According to DFT-PBEsol, NiScLaS₃(010) surface (space group #11) (7.5 Å film) has a conduction band minimum below the vacuum level of 3.78 eV.